DFT-PBE predicts that a (010) slab of petříčekite (copper diselenide) (15.3 Å thick film) has a work function of 4.92 eV. DFT (r2SCAN) predicts that a (010) slab of Cd<sub>4</sub>BeSe<sub>2</sub>Te<sub>3</sub> (space group Cm) (4.3 Å thick film) has an electron affinity of 3.33 eV.